DFT results

r²SCAN gives ErNiGa4 (Cmcm) a CIE L* of 82, a CIE 1976 a* coordinate of 1, a yellowness (b*) of 0.00 and a chroma (C*<sub>ab</sub>) of 1.

r²SCAN predicts that B2 La3 Pd13 (P6/mmm) has a CIE L* of 79, a CIE 1976 a* coordinate of -1, a yellowness (b*) of 0.00 and a chroma (C*<sub>ab</sub>) of 1.

r²SCAN+rVV10 predicts that Sc1 Te8 Zr4 (R-3m) has a CIE L* of 61, a CIE 1976 a* coordinate of 9, a yellowness (b*) of 6 and a chroma (C*<sub>ab</sub>) of 11.

r²SCAN gives Al7 Ir4 La3 (C2/m) a CIE L* of 80, a CIE 1976 a* coordinate of -1, a yellowness (b*) of 6 and a chroma (C*<sub>ab</sub>) of 6.

r²SCAN predicts that Heusler Ir2MnAl (Fm-3m) has a CIE L* of 75, a CIE 1976 a* coordinate of 2, a yellowness (b*) of 0.00 and a chroma (C*<sub>ab</sub>) of 2.

r²SCAN predicts that Ge2 Ir3 Sn2 (C2/m) has a CIE L* of 76, a CIE 1976 a* coordinate of -2, a yellowness (b*) of 3 and a chroma (C*<sub>ab</sub>) of 4.

r²SCAN gives Al1 B4 Cr3 (Pmmm) a CIE L* of 76, a CIE 1976 a* coordinate of -2, a yellowness (b*) of 5 and a chroma (C*<sub>ab</sub>) of 6.

r²SCAN predicts that Ag1 Ga3 Y4 (P4/mmm) has a CIE L* of 79, a CIE 1976 a* coordinate of 3, a yellowness (b*) of 1 and a chroma (C*<sub>ab</sub>) of 3.

r²SCAN gives In1 Ru1 Y1 (P-62m) a CIE L* of 82, a CIE 1976 a* coordinate of -2, a yellowness (b*) of 6 and a chroma (C*<sub>ab</sub>) of 6.

r²SCAN predicts that Fe2 Lu1 Si2 (I4/mmm) has a CIE L* of 74, a CIE 1976 a* coordinate of -2, a yellowness (b*) of 7 and a chroma (C*<sub>ab</sub>) of 7.

r²SCAN gives Co1 Ni1 Si4 (P4/mmm) a CIE L* of 66, a CIE 1976 a* coordinate of -2, a yellowness (b*) of -8 and a chroma (C*<sub>ab</sub>) of 9.

r²SCAN gives Cu1 Pt14 Ta1 (P4/mmm) a CIE L* of 87, a CIE 1976 a* coordinate of 0.00, a yellowness (b*) of 2 and a chroma (C*<sub>ab</sub>) of 2.

r²SCAN gives C1 Ge2 Nb2 Y2 (I4/mmm) a CIE L* of 74, a CIE 1976 a* coordinate of 0.00, a yellowness (b*) of 4 and a chroma (C*<sub>ab</sub>) of 4.

r²SCAN predicts that TaRh4In3 (P4/mmm) has a CIE L* of 77, a CIE 1976 a* coordinate of 0.00, a yellowness (b*) of 4 and a chroma (C*<sub>ab</sub>) of 4.

r²SCAN predicts that Al1 Cu2 Ni1 Sc4 (R-3m) has a CIE L* of 72, a CIE 1976 a* coordinate of -1, a yellowness (b*) of 0.00 and a chroma (C*<sub>ab</sub>) of 1.

r²SCAN gives Fe3 Ni1 Ti4 (Pmmm) a CIE L* of 76, a CIE 1976 a* coordinate of 2, a yellowness (b*) of 1 and a chroma (C*<sub>ab</sub>) of 3.

r²SCAN predicts that As2 C2 Hf3 Ti1 (P3m1) has a CIE L* of 70, a CIE 1976 a* coordinate of 0.00, a yellowness (b*) of 1 and a chroma (C*<sub>ab</sub>) of 1.

r²SCAN gives Cu1 Hf1 In1 Zr1 (P4mm) a CIE L* of 75, a CIE 1976 a* coordinate of 2, a yellowness (b*) of 5 and a chroma (C*<sub>ab</sub>) of 6.

r²SCAN gives PdPt3Zn (P21/m) a CIE L* of 84, a CIE 1976 a* coordinate of 1, a yellowness (b*) of 5 and a chroma (C*<sub>ab</sub>) of 5.

r²SCAN+rVV10 gives Y5Ru2Te2 (Cmce) a CIE L* of 73, a CIE 1976 a* coordinate of -1, a yellowness (b*) of 2 and a chroma (C*<sub>ab</sub>) of 2.

r²SCAN predicts that Ag6 Al1 (C2/m) has a CIE L* of 94, a CIE 1976 a* coordinate of -2, a yellowness (b*) of 19 and a chroma (C*<sub>ab</sub>) of 19.

r²SCAN gives S2 Se1 Te1 Y4 (P2/m) a CIE L* of 75, a CIE 1976 a* coordinate of -2, a yellowness (b*) of 25 and a chroma (C*<sub>ab</sub>) of 25.

r²SCAN gives Al1 Ca6 Mg1 (I4/mmm) a CIE L* of 82, a CIE 1976 a* coordinate of 5, a yellowness (b*) of 11 and a chroma (C*<sub>ab</sub>) of 12.

r²SCAN gives Nb1 Ta5 W6 (Immm) a CIE L* of 76, a CIE 1976 a* coordinate of 4, a yellowness (b*) of 0.00 and a chroma (C*<sub>ab</sub>) of 4.